First-principles data

Rb2TeBr6 (rubidium hexabromotellurate) (I4/m, No. 87), (101) surface plane, 6.2 Å film by TASK => ionization potential 6.38 eV
platinum aluminum germanide PtAl4Ge (P4/mmm, No. 123), (101) surface plane, 13.8 Å film by r2SCAN => mean distance to the nearest neighbour 2.512 Å, distance between the film's outermost nuclei 11.77 Å, shortest distance between two atoms 2.420 Å
intermetallic CaPtZnAl2 (I4mm, No. 107) by SevenNet-l3i5 (machine-learned potential) => elastic constant C44 25.37 GPa, Poisson's ratio (Hill average) 0.379, longitudinal speed of sound in a polycrystal 4.171 km/s, transverse speed of sound in a polycrystal 1.840 km/s, elastic Debye temperature 229.3 K
HfZrSe2Te2 (P3m1, No. 156) by rVV10 => lattice constant a 3.896 Å, lattice constant c 26.08 Å
Ba2SrFe2PbO9 (P-3m1, No. 164) by r2SCAN => volume 13.0 Å³ per atom
barium calcium indium antimonide Ba2CaIn2Sb4 (C2/m, No. 12), (010) surface plane, 10.2 Å film by HSE06 => work function 3.78 eV
ZrRuAl (P31m), neutral Zr vacancy, 27-atom cell by LDA => density of states within about 0.4 eV of the Fermi level 0.665 states/eV per atom
SrH2PbO2Br2 (Cm, No. 8) by r2SCAN => lattice constant a 11.57 Å, lattice constant b 4.080 Å, lattice constant c 7.510 Å, density 5.187 g/cm³, mean distance to the nearest neighbour 1.799 Å, β of the conventional cell 118.0 °
hafnium tantalum molybdenum carbide HfTa2MoC4 (C2/m, No. 12), (010) surface plane, 7.9 Å film by WC => computed band gap 0.00 eV
BaSrB2F10 (Imm2, No. 44) by LDA (remark: doubtful: it includes the strain energy of another functional's geometry) => energy of mixing from BaBF5 and SrBF5 in the Amm2 structure 2.052 meV/atom
Tl2ZnF4 (I4/mmm), (001) surface, 13.8 Å film by HISS => electron affinity 1.67 eV
intermetallic Mg2HfPd9 (P4/mmm, No. 123), Zn replacing Mg (Zn_Mg), 1 in 4 by HSE12s => density of states within about 0.4 eV of the Fermi level 0.500 states/eV per atom
yttrium scandium indium nitride Y3Sc4InN8 (R3m, No. 160) by HSE06 => computed widest gap near the Fermi level 1.226 eV, computed gap between filled and empty levels 1.226 eV
niobium ruthenium telluride Nb2RuTe4 (C2/m, No. 12) by r2SCAN+SOC => computed band gap 0.00 eV
D03 Fe3Ge, Ni replacing Ge (Ni_Ge), 1 in 8 by PBEsol => substitution energy 1.13 eV
NaAg5As2S8 (Pm, No. 6) by r2SCAN => mean electron effective mass 0.21 electron masses
yttrium platinum gallium silicide Y2Pt4Ga3Si (P-4m2, No. 115), In replacing Si (In_Si), 1 in 4 by PET-OMat-S (machine-learned potential) => substitution energy 0.83 eV
TaNb2C3 (P4/nmm) by PBEsol => elastic constant C33 740.0 GPa, elastic constant C44 177.5 GPa, Poisson's ratio (Hill average) 0.224, longitudinal speed of sound in a polycrystal 7.842 km/s, transverse speed of sound in a polycrystal 4.676 km/s, elastic Debye temperature 693.1 K
NpFe4Al8 (I4/mmm), Si substituting for Al (14-fold site), 12.5% Si by PBEsol (remark: doubtful) => density of states within about 0.4 eV of the Fermi level 0.971 states/eV per atom, spin polarisation near the Fermi level 30.01 %, net spin moment of the cell 8.19 μB
potassium barium bismuth oxide KBa2BiO (P2/m, No. 10) by optB88-vdW => computed widest gap near the Fermi level 0.244 eV, computed gap between filled and empty levels 0.244 eV
Cu4LaSb3O4S2Se2 (I4mm, No. 107) by vdW-DF-cx (remark: doubtful: it includes the strain energy of another functional's geometry) => energy of mixing from Cu2Sb2O2SSe and Cu2La2O2SSe in the P4mm structure -10.93 meV/atom
plutonium osmium boride PuOsB4 (Cmmm, No. 65), Ru replacing Os (Ru_Os), 1 in 4 by PBEsol (remark: not the ground state) => density of states within about 0.4 eV of the Fermi level 0.857 states/eV per atom, spin polarisation near the Fermi level 70.91 %, net spin moment of the cell 18.08 μB, largest spin moment on one atom 4.131 μB
perovskite calcium ruthenium trioxide, (001) surface plane, 7.9 Å film by HSE06 (remark: doubtful: the result may have an error that comes from the set-up or the analysis) => largest spin moment on one atom 1.242 μB
intermetallic Fe6Co (R-3, No. 148) by PBEsol (remark: without LO-TO splitting) => highest zone-center phonon frequency 306 cm⁻¹
MoTe2 (molybdenum ditelluride) (P-6m2, No. 187), nanosheet, 2 layers by GLLB-SC => mean electron effective mass 0.57 electron masses
intermetallic RhCu3Ga3 (P63/m, No. 176), (0001) surface plane, 4.1 Å film by r2SCAN => mean distance to the nearest neighbour 2.507 Å, distance between the film's outermost nuclei 2.510 Å, shortest distance between two atoms 2.505 Å
MgIn2GeO6 (R3), N substituting for O (site 2 of 2), 1 in 24 by HISS => computed widest gap near the Fermi level 3.613 eV, computed gap between filled and empty levels 3.613 eV, net spin moment of the cell 1 μB, largest spin moment on one atom 0.704 μB
intermetallic SrCaAuAl (Amm2, No. 38), (010) surface plane, 6.5 Å film by r2SCAN+SOC => work function 3.08 eV
Zr2Ni2Ag (P4/mbm), (101) surface, 8.9 Å film by EV93 => work function 3.03 eV
La3NOS2 (C2/m, No. 12), (100) surface plane, 7.8 Å film by r2SCAN+D3(BJ) => ionization potential 3.55 eV
Ga4N2PAs (Pmm2), O substituting for N, 25% O by rVV10 => computed gap between filled and empty levels 0.000 eV
zirconium titanium vanadium nitride Zr2Ti4VN7 (Imm2, No. 44), C replacing N (C_N) (site 2 of 7), 14.3% C by rMS-RPBEl => density of states within about 0.4 eV of the Fermi level 0.426 states/eV per atom